rutile GeO2 (P4_2/mnm, no. 136), Pt-for-Ge substitution, charge +1, spin 1/2, about D2h symmetry, nucleus: Ge with 6 O at 1.87 to 1.93 Å, 3.47 Å from the atom with the most spin, mean of 4 alike by r2SCAN on HSE06 geometries => quadrupole coupling eQVzz/h of ⁷³Ge 17.4 MHz, net spin on the atom (in its Voronoi cell) -0.001 electrons
monoclinic ZrO2 (P21/c), Ge on Zr's site next to Si on Zr's site, charge +1, spin 1/2, about C1 symmetry, nucleus: Ge with 5 O at 1.80 to 1.93 Å, part of the defect, 4.77 Å from the atom with the most spin by r2SCAN on HSE06 geometries => quadrupole coupling eQVzz/h of ⁷³Ge -21.7 MHz, net spin on the atom (in its Voronoi cell) 0.000 electrons
4H-SiC (P6_3mc, no. 186), complex of a vanadium-for-Si substitution and a Ge-for-Si substitution, 4H polytype, charge 0, spin 1/2, on the hexagonal site of Si and the quasi-cubic site of Si, about Cs symmetry, nucleus: Ge with 4 C at 1.95 to 1.97 Å, part of the defect, 3.14 Å from the atom with the most spin by DD-PBE0 on HSE06 geometries => quadrupole coupling eQVzz/h of ⁷³Ge -7.62 MHz, net spin on the atom (in its Voronoi cell) -0.001 electrons